{"compound": "Be7Cd8ZnSi16As32", "space_group": "I-4", "system": "(121) surface", "method": "DFT-r2SCAN", "remark": "may be polar", "specific surface energy [J/m²]": 0.80}
{"compound": "HfRh3Zr2(201) slab", "space_group": "Cmcm, No. 63", "method": "r2SCAN+rVV10", "specific surface energy [J/m²]": 2.21}
{"compound": "Ge2Ti(0001) slab", "space_group": "P6222, No. 180", "method": "DFT-r2SCAN", "specific surface energy [J/m²]": 1.59}
{"compound": "InSc2Zn2(301) slab", "space_group": "P4/mbm, No. 127", "method": "DFT-r2SCAN", "specific surface energy [J/m²]": 1.35}
{"compound": "SrLaAl3O7", "space_group": "Cmm2", "system": "(110) surface", "method": "DFT-r2SCAN", "specific surface energy [J/m²]": 1.96}
{"compound": "I3NNd2(10-1) slab", "space_group": "C2/m, No. 12", "method": "r2SCAN+rVV10", "specific surface energy [J/m²]": 0.17}
{"compound": "HfO12Si4Ti(100) slab", "space_group": "C2, No. 5", "method": "DFT-r2SCAN", "specific surface energy [J/m²]": 0.79}
{"compound": "AgCu2(001) slab", "space_group": "I4/mmm, No. 139", "method": "DFT-r2SCAN", "specific surface energy [J/m²]": 1.00}
{"compound": "Ga24Nb7Pb(001) slab", "space_group": "P4/mmm, No. 123", "method": "DFT-r2SCAN", "specific surface energy [J/m²]": 0.99}
{"compound": "Fe3Mo2Si(10-10) slab", "space_group": "P63/mmc, No. 194", "method": "DFT-r2SCAN", "specific surface energy [J/m²]": 2.90}
{"compound": "monoclinic O3V2(100) slab", "method": "r2SCAN+U", "specific surface energy [J/m²]": 1.33}
{"compound": "Cd11CuHg12O24(010) slab", "space_group": "C2/m, No. 12", "method": "DFT-r2SCAN", "specific surface energy [J/m²]": 0.72}
{"compound": "HfSSe2(10-3) slab", "space_group": "P21/m, No. 11", "method": "r2SCAN+rVV10", "remark": "perhaps lowered by a distortion", "specific surface energy [J/m²]": 0.28}
{"compound": "AuCu2(0001) slab", "space_group": "P-3m1, No. 164", "method": "DFT-r2SCAN", "specific surface energy [J/m²]": 1.11}
{"compound": "B6Nb3Ta2(111) slab", "space_group": "Cmmm, No. 65", "method": "DFT-r2SCAN", "specific surface energy [J/m²]": 3.03}
{"compound": "BaCu2GeS4(10-10) slab", "space_group": "P3121, No. 152", "method": "r2SCAN+rVV10", "specific surface energy [J/m²]": 0.72}
{"compound": "orthorhombic SrPbO3", "space_group": "Pnma", "system": "(121) surface", "method": "DFT-r2SCAN", "specific surface energy [J/m²]": 1.00}
{"compound": "F48Na8Ni8PbTl7(0001) slab", "space_group": "P312, No. 149", "method": "DFT-r2SCAN", "specific surface energy [J/m²]": 0.28}
{"compound": "CoGa35N36(110) slab", "space_group": "P3m1, No. 156", "method": "DFT-r2SCAN", "specific surface energy [J/m²]": 1.80}
{"compound": "Ir2W(015) slab", "space_group": "Immm, No. 71", "method": "DFT-r2SCAN", "specific surface energy [J/m²]": 2.90}
{"compound": "La2Rh3Al5", "space_group": "Ibam", "system": "(100) surface", "method": "DFT-r2SCAN", "specific surface energy [J/m²]": 1.38}
{"compound": "OsTa2V3(11-22) slab", "space_group": "P63/mmc, No. 194", "method": "DFT-r2SCAN", "specific surface energy [J/m²]": 3.24}
{"compound": "N6ScTa3(10-2) slab", "space_group": "P21/m, No. 11", "method": "DFT-r2SCAN", "specific surface energy [J/m²]": 0.98}
{"compound": "PZr3(111) slab", "space_group": "P42/n, No. 86", "method": "DFT-PBEsol", "specific surface energy [J/m²]": 1.99}